DFT results

Compound, Space group, Method, Result
Y4Ir4B7, P1, "r2SCAN, from the Fermi surface", mean plasma frequency 1.88 eV
cubic AgTe₂, Pa3̄, r2SCAN meta-GGA, volume 28.8 Å³ per atom
rhombohedral CrTh₂TiN₆, R3, HSE06 hybrid DFT, computed least direct gap 1.72 eV
tetragonal SrSn₃, P4mm, r2SCAN meta-GGA, volume 30.0 Å³ per atom